We ran ωB97X-D3(BJ) on gaseous SnMe(NH2)3 (name: triamido(methyl)tin) and found that its Hirshfeld charge q(Sn) is 0.64 e, its Hirshfeld charge of the methyl ligand is -0.09 e and its q_Hirshfeld per amido ligand is -0.18 e. We ran B3LYP-D4/C-PCM on the third transition state in the aqueous cleavage of the Al-Sb bond of Al(OH)2(H2O)-SbH2 (a cluster model of AlSb) by H3PO4 (3 further explicit waters, etchant at 1 mol/L, a path on which the metal first binds the new group; at this point: H transfer) and found that its Al–Sb(leaving group) distance is 4.210 Å and its absolute value of the imaginary frequency is 1281 cm^-1. We ran HSE06 on r2SCAN+rVV10 geometries on the P21/c phase of HfO2 (clamped to the polar phase's (101) plane at +2% biaxial strain, in its own lowest orientation) (remark: not checked against measurements) and found that its computed band gap is 6.04 eV. When the Σ13 (431)[-111] symmetric tilt grain boundary in fluorite NiSi2 is calculated with r2SCAN + Landauer transport (remark: this method missed its lab check on pure metals' clean boundaries), the RA is 3.80 fΩ m², the average electron reflection coefficient is 67.6 % and the ballistic Landauer conductance per unit area is 0.1780 ×10¹⁵ S/m². We ran r2SCAN+rVV10//rev-vdW-DF2 on the SiF4* → SiF3* + F* step on the Si-terminated PtSi(011) slab (axes b < a < c) (remark: not checked against measurements) and found that its Δ_rE for separately adsorbed species is -1.30 eV. We ran r2SCAN on r2SCAN+rVV10 geometries on a substrate-free HfO2 film 6 cation layers thick, cut parallel to the (101) plane of the tetragonal P42/nmc crystal (indexed on a 3.6 × 3.6 × 5.2 Å cell, bare, doped with 1 Ta for Hf and 1 N for O per 45 Å² cell, dopants in the outermost cation layer) (remark: not checked against measurements; the doped film is only metastable) and found that its solution energy (taking up monoclinic TaON and giving off monoclinic HfO2) is 0.226 eV per Ta and its E_vac offset change vs. undoped film (dopant-side face − far face) is 0.08 eV. When the Ge_Ti defect 4.7 Å beneath the Si-terminated (111) surface of C54-TiSi2 (axes a < b < c) is calculated with rev-vdW-DF2 (remark: this method missed its lab check on pure metals; the clean surface is partly reconstructed), the substitution energy E_sub (Ge on the Ti site, elemental solid reference states) is 4.27 eV. When an H atom (neighbours Ga at 1.58 Å (which has 3 O), In at 2.28 Å (5 O); nearest O at 2.66 and 2.66 Å) at an O vacancy holding two H (charge 0; as two H on metals; the missing O was bonded to 1 In and 2 Ga; nearest metals Ga at 1.6 Å, In at 2.2 Å, Ga at 2.5 Å, Zn at 2.9 Å and Ga at 3.6 Å) in low-density a-InGaZnO4 (ρ = 5.53 g/cm³) is calculated with HSE06 on r2SCAN geometries (remark: such values missed their lab check, which had only other elements; a learned potential made the glass), the ²H NMR quadrupolar coupling parameter C_Q is 0.071 MHz and the quadrupole asymmetry parameter η is 0.17. We ran rev-vdW-DF2 on Ru(PF3) adsorbed on the Ru(0001) surface precovered with 5.9 × 10^14 P atoms/cm² (1.02 nm² cell) (remark: the surface itself rearranges) and found that its Bader charge on the adsorbate (net) is 0.11 e, its ΔΦ (after minus before adsorption) is -0.01 eV and its wavenumber of the stiffest harmonic adsorbate mode is 837 cm^-1. When gaseous GeCl3(NEt2) (name: trichloro(diethylamino)germane) is calculated with binary-encounter-Bethe (BEB) theory on Hartree-Fock orbitals with an ωB97M-V threshold (remark: not checked against measurements), the rate coefficient for ionization by electron impact (Maxwell–Boltzmann distribution, k_BT_e = 2 eV) is 3.9e-16 m³/s, the rate coefficient for ionization by electron impact (Maxwell–Boltzmann distribution, k_BT_e = 3 eV) is 3.6e-15 m³/s, the rate coefficient for ionization by electron impact (Maxwell–Boltzmann distribution, k_BT_e = 5 eV) is 2.6e-14 m³/s and the rate coefficient for ionization by electron impact (Maxwell–Boltzmann distribution, k_BT_e = 10 eV) is 1.5e-13 m³/s. When atomic Cl adsorbed on amorphous SiO2 with 4.1 Si-CH3 per nm² (coverage 0.69 per nm²) is calculated with ωB97M-V//r2SCAN+rVV10 (remark: not checked against measurements; one small patch, and a learned potential made the glass; at best metastable, as a reacted form is lower in r2SCAN+rVV10), the electronic adsorption energy ΔE_ads, exothermic negative is -0.24 eV and the adsorption energy relative to ½ Cl2 is 1.01 eV. When the gas-phase dissociative electron attachment e⁻ + CNMe → CN⁻ + CH3 (parent molecule: methyl isocyanide) is calculated with r2SCAN-D4//ωB97X-D3(BJ) (remark: not checked against measurements), the thermochemical onset at 0 K is 0.23 eV. We ran PBE0-D3(BJ)//ωB97X-D3(BJ) on the reactant complex of the gas-phase reaction Al(CH3)3 + cyclo[NHSiH2NHSiH2] → Al(cyclo[NSiH2NHSiH2])(CH3)2 + CH4 (singlet; second reactant: a molecular model of a silazane ring of two Si; surface modeled: silicon nitride) (remark: not checked against measurements; a structure keeps a stray imaginary mode) and found that its enthalpy minus the summed enthalpies of the isolated reactants, all at 298 K is -88.0 kJ mol⁻¹. When the decomposition of surface-bound SiH2N(CH3)2 to surface-bound SiHN(CH3)2 and hydrogen adatom on Mo(111) is calculated with optB88-vdW//rev-vdW-DF2 (remark: not checked against measurements), the Δ_rE for separately adsorbed species is -0.18 eV. When BF3 adsorbed on 4H-SiC(0001), with one OH on each top Si atom (coverage 1.02 per nm², intact) is calculated with RPBE-D3//r2SCAN+rVV10 (remark: not checked against measurements; an idealized termination), the electronic adsorption energy ΔE_ads, exothermic negative is -0.13 eV. When a Ga atom (neighbours O at 1.82, 1.82, 1.85 and 1.90 Å; nearest metal Zn at 3.07 Å; 4.17 Å from the defect) at an O vacancy holding two H (charge +1; as H2; the missing O was bonded to 2 Ga and 2 Zn; nearest metals Ga at 1.9 Å, Zn at 2.4 Å, Zn at 3.0 Å, Zn at 3.0 Å and Ga at 3.1 Å) in amorphous Ga-Zn oxide (Ga:Zn = 1:1) is calculated with LAK on r2SCAN geometries (remark: not checked against measurements; a learned potential made the glass; the isotropic part lacks core polarization; this form is never the stable one in HSE06), the isotropic hyperfine parameter for ⁶⁹Ga is 57.1 MHz, the principal ⁶⁹Ga hyperfine coupling constant of smallest magnitude is 54.8 MHz, the principal value of A(⁶⁹Ga) with the second-largest magnitude is 54.9 MHz and the largest-magnitude principal value of the ⁶⁹Ga hyperfine tensor is 61.4 MHz. When the breaking of the Si-O bond in a cluster model of SiO2, Si(OSiH3)2(OH)-OSiH3, on reaction with H3PO4 in the aqueous phase (3 further explicit waters, etchant at 1 mol/L, associative path) is calculated with ωB97M-V/SMD//B3LYP-D4 (remark: this method missed its lab check), the contribution of the gas-phase electronic energy to Δ‡G at T = 25 °C is -28.7 kJ mol⁻¹, the implicit solvation contribution to the free energy barrier at 25 °C is 21.8 kJ mol⁻¹, the zero-point component ΔE_ZPE of the Gibbs activation energy at 25 °C is 14.6 kJ mol⁻¹, the thermal enthalpy part of the Gibbs energy barrier at 25 °C is -5.7 kJ mol⁻¹ and the contribution of the entropy of activation to ΔG‡ at 25 °C (−TΔS‡) is 72.6 kJ mol⁻¹. We ran r2SCAN meta-GGA on an In atom (bonded to 5 O; to 6 O without the defect; 2.51 Å from the defect) at an O vacancy (charge +2; the missing O was bonded to 4 In; nearest metals In at 2.2 Å, In at 2.5 Å, In at 2.6 Å, In at 2.6 Å and In at 3.7 Å) in non-crystalline In–Ga–Zn oxide with [In]:[Ga]:[Zn] = 10:1:1 (remark: such values missed their lab check, which had only other elements; a learned potential made the glass) and found that its QCC C_Q for In-115 is 177 MHz and its quadrupole asymmetry parameter η is 0.89. We ran B2GP-PLYP-D3(BJ)//ωB97X-D3(BJ) on the WBr + O channel of gas-phase WOBr dissociation (remark: not checked against measurements) and found that its bond dissociation energy (BDE) at 0 K is 7.76 eV. We ran DFT (PBEsol) on perovskite-phase SmScO3 (stress-free, space group Pnma, pseudocubic axes a ≤ b ≤ c, single domain at 0 K and fixed strain) (remark: not checked against measurements) and found that its large-signal ε_r (E ∥ a, ±1 MV/cm) is 26.3, its dielectric polarisation induced along a by a 1 MV cm⁻¹ field is 2.24 μC/cm2 and its volumetric energy density on charging to 1 MV cm⁻¹ along a is 1.12 J/cm³. When HfI4 adsorbed on a full inhibitor layer of ethanol (bound by EtOH → C2H5O* + ½ H2; 6.7 per nm²), less one molecule per cell, on bare W(110) (1.48 nm² cell) is calculated with rev-vdW-DF2//r2SCAN+rVV10 (remark: not checked against measurements; the reference layer relaxed to a lower form), the adsorption energy for molecular (undissociated) adsorption, negative if favorable is -0.45 eV. When the reaction Mn* + Cl* + Hacac(g) → Mn(acac)* + HCl(g) at a top Mn atom (originally bonded to 5 Cl) on MnCl2(10-14) facet (1.58 nm² cell) is calculated with r2SCAN+rVV10 (remark: not checked against measurements), the reaction energy of the ligand's uptake is 0.18 eV. We ran r2SCAN + spin-orbit coupling + Boltzmann transport with a constant mean free path on Al3Hf4 in #191 (r2SCAN structure) (remark: not checked against measurements) and found that its three-axis average of the transverse orbital MR at a field-mean free path product of 100 T nm is 2.2 %, its three-axis average of the transverse orbital MR at a field-mean free path product of 1000 T nm is 49 %, its ordinary (orbital) longitudinal magnetoresistance averaged over three axes at a field–mean-free-path product of 100 T nm is 0.59 % and its ordinary (orbital) longitudinal magnetoresistance averaged over three axes at a field–mean-free-path product of 1000 T nm is 19 %. We ran HSE06 hybrid DFT on an O vacancy with added 2 F near the interface of amorphous SiO2 on amorphous InGaZnO4 (3.3 Å into the amorphous InGaZnO4 from interface 1) (remark: one site in one model; includes a wider rearrangement of the stack; a lower structure may be missing; not checked against measurements) and found that its binding energy against dissociation into 2 free F atoms (positive = bound), at E_F = E_V of amorphous InGaZnO4 is 3.20 eV, its total energy gain from adding 2 free F atoms, with the Fermi level in the middle of the gap of amorphous InGaZnO4 is 5.82 eV and its binding energy of 2 F relative to free atoms (positive = bound), with the Fermi level at the conduction band minimum of amorphous InGaZnO4 is 8.45 eV.